Simulation summary

Cr4GeC2P (P-6m2), Se substituting for P, 1 in 4 by r2SCAN → electronic density of states near the Fermi level (within about 0.4 eV) 0.605 states/eV per atom, near-EF spin polarization 38.35 %, M_tot per cell 34.53 Bohr magnetons, largest on-site spin moment 2.219 Bohr magnetons
Ti3AuH3 (Pm-3n), Ti-site W, 1 in 12 by WC (remark: doubtful: it includes the strain energy of another functional's geometry) → substitutional energy 1.63 eV
CsTaI6 (C2/c) by HSE06 → calculated max. energy gap near EF 1.796 eV, calculated energy gap between occupied and unoccupied states 1.796 eV
AgCu5Zn4 (P4/mmm), (1 1 0) slab, 6.2 Å film by PBEsol (remark: doubtful: the cells may differ in a second way, such as a distortion that only some of them made, so their differences needn't come from the stated change) → workfunction 4.73 eV
NbWMoCo5 (Amm2), neutral Mo vacancy, 32-atom cell by PBEsol → average nearest-neighbor outward relaxation at the defect site -0.077 Å, maximum host-atom displacement 0.308 Å
CsAlF4 (P-62m), Al-site Zn, 1 in 6 by WC → calculated max. energy gap near EF 6.867 eV, calculated energy gap between occupied and unoccupied states 0.065 eV
Mg7Ga4 (P-6m2) by HLE17 → electronic density of states near the Fermi level (within about 0.4 eV) 0.313 states/eV per atom
CaYSe2 (P4/mmm) by LDA (remark: doubtful: it includes the strain energy of another functional's geometry) → formation energy per atom -2.00 eV/atom
HfZr5N3 (Cmmm), neutral Zr vacancy (site 2 of 4), 36-atom cell, from the pure elements by PET-OMat-S (machine-learned potential) → energy of formation 3.62 eV
MgYIn (P-62m), Zn substituting for Mg, 16.7% Zn by TASK → electronic density of states near the Fermi level (within about 0.4 eV) 0.167 states/eV per atom
Ca2Al2O5 (Ima2), Ta substituting for Al (4-fold site), 1 in 8 by BEEF-vdW (remark: doubtful: it includes the strain energy of another functional's geometry) → substitutional energy 3.99 eV
Hg3S2Se (Cmc21), (0 1 0) slab, 10.9 Å film by PBEsol → conduction band minimum below the vacuum level 5.01 eV
Ga6N2P3As (P3m1), As-site Te, 1 in 4 by r2SCAN+rVV10 (remark: doubtful: the moment doesn't fit the electron count, so bands are partly filled on this k-mesh) → M_tot per cell 0.556 Bohr magnetons, largest on-site spin moment 0.036 Bohr magnetons
CoI3 (C2/m), atomically thin sheet, 1 layer by rVV10 → harmonic average of the effective mass of holes over crystal directions 5.107 m₀
Nb2V3Fe (R-3m), Fe-site Zn, 1 in 4 by r2SCAN → substitutional energy 0.36 eV
BaSrMgH6 (P3m1) by r2SCAN+D3(BJ) (remark: doubtful) → electron band mass 0.42 m₀
Sn3Ge2 (Cm), neutral Sn vacancy (site 1 of 6), 30-atom cell by LDA → electronic density of states near the Fermi level (within about 0.4 eV) 0.284 states/eV per atom
La4Fe2AlGaC2 (I4/mmm) by MACE-MPA-0 (machine-learned potential) → Voigt–Reuss–Hill shear modulus 31.79 GPa, E_Hill 83.30 GPa, maximum zone-centre phonon frequency ω_max of the modelled cell 744.5 cm^-1, Voigt-Reuss-Hill Poisson ratio ν_VRH 0.310
ordered HfS0.5Se1.5 (P3m1), neutral S vacancy, 24-atom cell, from the pure elements by PBEsol (remark: doubtful: it includes the strain energy of another functional's geometry) → energy of formation 4.18 eV
Hf2CN4 (P-3m1), (10-11) slab, 5.7 Å film by PBEsol → ionisation energy 5.63 eV
Ba4GaTaO8 (Cmmm), Ba-site Rb (site 1 of 2), 8.33% Rb by PBEsol → M_tot per cell 1 Bohr magnetons, largest on-site spin moment 0.151 Bohr magnetons
ordered Mg0.5Hg0.5Se (Cm) by MACE-MPA-0 (machine-learned potential) → average volume per atom 29.0 A^3/atom
Y3GaO (Pm-3m), neutral antisite Ga on the Y sublattice, 40-atom cell, from the pure elements by r2SCAN+SOC → energy of formation 1.31 eV
Hf2GeSiO8 (Cmm2), Hf-site Nb (site 1 of 2), 1 in 8 by HSEsol → calculated max. energy gap near EF 2.212 eV, calculated energy gap between occupied and unoccupied states 2.068 eV, M_tot per cell 1 Bohr magnetons, largest on-site spin moment 0.428 Bohr magnetons